Simulation summary

Crystal  System  Theory  Result
tetragonal (P42/nmc) ZrO2 with N on 3.12% of the anion sites and H on 3.12% of the anion sites  stress-free, Zr32O60N2H2 cell  r2SCAN+rVV10  effective coordination number of N 3.8; mean bond length of N 2.153 Å
Zr-substituted Al0.75Sc0.25N in the rocksalt structure (cation-site occupancy: 18.8% Zr, 6.25% compensating vacancies)  stress-free, one quasi-random Al24Sc12Zr9N48 cell  r2SCAN+rVV10  effective coordination number of N 5.3; mean bond length of N 2.120 Å
layered hexagonal (held flat) AlN with Zn on 8.33% of the cation sites and Si on 8.33% of the cation sites  stress-free, one quasi-random Al40Zn4Si4N48 cell  r2SCAN+rVV10  effective coordination number of N 4.5; mean bond length of N 1.935 Å
zinc blende GaN with Ca on 25% of the cation sites and Zr on 25% of the cation sites  stress-free, one quasi-random Ga24Ca12Zr12N48 cell  r2SCAN+rVV10  effective coordination number of N 3.5; mean bond length of N 2.033 Å
layered hexagonal (held flat) AlN with Zn on 16.7% of the cation sites and V on 8.33% of the cation sites  stress-free, one quasi-random Al36Zn8V4N48 cell  r2SCAN+rVV10  effective coordination number of N 4.4; mean bond length of N 1.951 Å
h-BN-like Al0.75Sc0.25N with 4.17% Lu substitution on the cation sublattice, layers constrained to be planar  stress-free, one quasi-random Al34Sc12Lu2N48 cell  r2SCAN+rVV10  effective coordination number of N 4.5; mean bond length of N 2.006 Å
h-BN-like Al0.75Sc0.25N with 2.08% B substitution on the cation sublattice, layers constrained to be planar  stress-free, one quasi-random Al35Sc12BN48 cell  r2SCAN+rVV10  effective coordination number of N 4.3; mean bond length of N 1.962 Å
wurtzite GaN with 2.08% Li and 4.17% Zr on the cation sublattice  stress-free, one quasi-random Ga45Zr2LiN48 cell  r2SCAN+rVV10  effective coordination number of N 4.0; mean bond length of N 1.952 Å
h-BN-like Ga0.75Sc0.25N with 8.33% Lu substitution on the cation sublattice, layers constrained to be planar  stress-free, one quasi-random Ga32Sc12Lu4N48 cell  r2SCAN+rVV10  effective coordination number of N 4.1; mean bond length of N 2.040 Å
Ga-doped wurtzite Al0.67Sc0.33N with Ga on 16.7% of cation sites  (0001) film at -1% biaxial strain, one quasi-random Al24Sc16Ga8N48 cell  r2SCAN+rVV10  effective coordination number of N 3.8; mean bond length of N 1.948 Å
wurtzite AlN with Zn on 25% of the cation sites and V on 12.5% of the cation sites  stress-free, one quasi-random Al30Zn12V6N48 cell  r2SCAN+rVV10  effective coordination number of N 3.8; mean bond length of N 1.898 Å
h-BN-like Ga0.75Sc0.25N with 4.17% In substitution on the cation sublattice, layers constrained to be planar  stress-free, one quasi-random Ga34Sc12In2N48 cell  r2SCAN+rVV10  effective coordination number of N 4.0; mean bond length of N 2.022 Å
layered hexagonal (held flat) Al0.67Sc0.33N with Ti on 4.17% of the cation sites and C on 4.17% of the anion sites  stress-free, one quasi-random Al30Sc16Ti2C2N46 cell  r2SCAN+rVV10  effective coordination number of N 4.5; mean bond length of N 2.018 Å; effective coordination number of C 4.7; mean bond length of C 2.050 Å
Al0.67Sc0.33N with 12.5% cation-site Ti doping compensated by 4.17% cation-site vacancies in the layered-hexagonal (h-BN-type) phase, layers held planar  stress-free, one quasi-random Al24Sc16Ti6N48 cell  r2SCAN+rVV10  effective coordination number of N 4.4; mean bond length of N 2.016 Å
wurtzite GaN with Zn on 4.17% of the cation sites and Zr on 4.17% of the cation sites  stress-free, one quasi-random Ga44Zn2Zr2N48 cell  r2SCAN+rVV10  effective coordination number of N 4.0; mean bond length of N 1.953 Å
wurtzite AlN with Li on 8.33% of the cation sites and Ta on 8.33% of the cation sites  stress-free, one quasi-random Al40Li4Ta4N48 cell  r2SCAN+rVV10  effective coordination number of N 3.9; mean bond length of N 1.903 Å
Y-doped wurtzite Al0.67Sc0.33N with Y on 12.5% of cation sites  stress-free, one quasi-random Al26Sc16Y6N48 cell  r2SCAN+rVV10  effective coordination number of N 3.7; mean bond length of N 1.983 Å
zinc blende Al0.67Sc0.33N with Y on 4.17% of the cation sites  stress-free, one quasi-random Al30Sc16Y2N48 cell  r2SCAN+rVV10  effective coordination number of N 3.8; mean bond length of N 1.961 Å
h-BN-like Al0.67Sc0.33N with 16.7% La substitution on the cation sublattice, layers constrained to be planar  clamped to the wurtzite phase's (0001) plane at +2% biaxial strain, one quasi-random Al24Sc16La8N48 cell  r2SCAN+rVV10  effective coordination number of N 3.4; mean bond length of N 1.989 Å
h-BN-like Al0.75Sc0.25N with 8.33% B substitution on the cation sublattice, layers constrained to be planar  stress-free, one quasi-random Al32Sc12B4N48 cell  r2SCAN+rVV10  effective coordination number of N 3.6; mean bond length of N 1.879 Å
wurtzite GaN with Zn on 16.7% of the cation sites and Ge on 16.7% of the cation sites  stress-free, one quasi-random Ga32Zn8Ge8N48 cell  r2SCAN+rVV10  effective coordination number of N 3.9; mean bond length of N 1.937 Å
wurtzite AlN with 12.5% Ca and 12.5% Zr on the cation sublattice  stress-free, one quasi-random Al36Ca6Zr6N48 cell  r2SCAN+rVV10  effective coordination number of N 3.6; mean bond length of N 1.932 Å
GaN in the flat-layer P6_3/mmc-type hexagonal structure (planarity imposed), with Zn on 12.5% and Mo on 4.17% of cation sites  stress-free, one quasi-random Ga40Zn6Mo2N48 cell  r2SCAN+rVV10  effective coordination number of N 3.5; mean bond length of N 1.944 Å
rock salt Al0.67Sc0.33N with Ca on 6.25% of the cation sites and compensating vacancies on 2.08% of the N sites  stress-free, one quasi-random Al29Sc16Ca3N47 cell  r2SCAN+rVV10  effective coordination number of N 5.5; mean bond length of N 2.103 Å